Calculated properties

Compound  Case  Method  Remark  Shear DW energy (FK model) [eV/nm]  Line energy of a tensile domain wall in the Frenkel-Kontorova model [eV/nm]  Frenkel–Kontorova soliton width for a tensile wall [nm]
R-stacked bilayer H-MoTe2 along the AbA BcB → AbA CaC sliding path  layers pressed together at 0.5 GPa, registry given from bottom to top, anions as capital letters  optB86b-vdW  not checked against measurements; sensitive to the choice of valence shells  1.008  1.615  4.77
parallel bilayer InSe sliding from the AbbA BccB to the AbbA CaaC configuration  strain: -4% biaxial, stacking order: bottom → top, anions: uppercase  r²SCAN+rVV10  not checked against measurements  0.613  1.081  7.19
an antiparallel bilayer of HfS2 sliding from AbC AcB to AbC BaC stacking  under a vertical pressure of 2 GPa, sites lettered from the bottom, anions in capitals  rev-vdW-DF2  not checked against measurements; sensitive to the choice of valence shells  0.910  1.415  5.35
parallel bilayer GaSe sliding from the AbbA BccB to the AbbA CaaC configuration  stacking listed bottom to top, anions in uppercase  rev-vdW-DF2  not checked against measurements; sensitive to the choice of valence shells  0.660  1.060  6.81
R-stacked bilayer WS2 sliding from the AbA BcB to the AbA CaC configuration  layers pressed together at 0.5 GPa, registry given from bottom to top, anions as capital letters  rev-vdW-DF2  not checked against measurements; sensitive to the choice of valence shells  1.084  1.723  6.10